Simulation summary

[SevenNet-0 (machine-learned potential)] Ir₆TiW (P6̄m2): polycrystalline shear modulus in the Voigt-Reuss-Hill approximation = 88.25 GPa, E_Hill = 242.2 GPa, elastic stiffness constant C11 = 422.9 GPa, elastic stiffness constant C12 = 262.7 GPa, elastic stiffness constant C13 = 245.3 GPa, elastic stiffness constant C33 = 494.1 GPa
[GGA-PBEsol] BaGa₅Ru₂ (Immm), +1% (001) biaxial strain: V/N = 19.5 Å^3/atom
[GGA-PBEsol] NbRh₆V (P6̄m2): V/N = 13.7 Å^3/atom
[GGA-PBEsol] MnAu2Sn (Fm-3m): V/N = 17.9 Å^3/atom
[HSE06 hybrid DFT] Bi₂MgO₄ (C2/m), at 1.5 GPa: calculated E_g^dir = 3.301 eV
[GGA-PBEsol] Nb6V (R-3), +1.5% biaxial strain in the (0001) plane: density of states N(E) averaged over approximately E_F ± 0.2 eV = 1.500 states/eV per atom, elastic strain energy = 3.655 meV per atom, avg. in-plane stress (+ = tension) = 2.111 GPa
[GGA-PBEsol] UCoGa5 (P4/mmm): softest optical mode frequency at q = 0 (negative if unstable) = 104.7 cm⁻¹
[r2SCAN+D3(BJ)] C₄H₁₂Br₄FeP (F4̄3m), at 1 GPa: lattice parameter a = 10.68 angstrom, ρ_calc = 2.545 g/cm3, average nearest-neighbor distance ⟨d_NN⟩ = 1.403 angstrom, distance from iron to the closest atom in its first coordination shell = 2.333 angstrom, maximum first-shell bond length around iron = 2.333 angstrom, relative volume change = -8.467 %
[DFT-LDA] Mn6SiC2F6 (P-31m): density of states N(E) averaged over approximately E_F ± 0.4 eV = 0.393 states/eV per atom, spin polarisation near the Fermi level = -7.26 %, max. atomic spin moment m_s = 3.595 μ_B
[MS-B86bl] Sn2Cd2SeTe3 (R-3m) (remark: doubtful: it includes the strain energy of another functional's geometry): formation energy per atom = -0.29 eV per atom
[r2SCAN meta-GGA] Cd₂S₃SeSn₂ (P4/mmm): density of states N(E) averaged over approximately E_F ± 0.2 eV = 0.141 states/eV per atom
[GGA-PBEsol] CdPtSn (F4̄3m), using the MgPtSn cell parameters: incompressibility = 129 GPa
[r2SCAN meta-GGA] Al₅GePd₃Ru₃ (Cmm2): ρ_calc = 8.372 g/cm3, average nearest-neighbor distance ⟨d_NN⟩ = 2.564 angstrom, lattice parameter a = 4.307 angstrom, cell length b = 12.92 angstrom, unit-cell parameter c = 5.918 angstrom, ⟨d⟩ from the Ge site to its 14 NNs = 2.791 angstrom
[EAM (force field)] Ni₄PtTi₅ (P4/mmm) (remark: doubtful: it relaxed to a cell whose proportions differ from the given one's by over 8%): incompressibility = 132 GPa
[GGA-PBEsol] As₃B₄GaPSb (P1), +1% (100) biaxial strain: V/N = 15.7 Å^3/atom
[WC] GeHfIrLi (F4̄3m): average electron effective mass = 0.36 m₀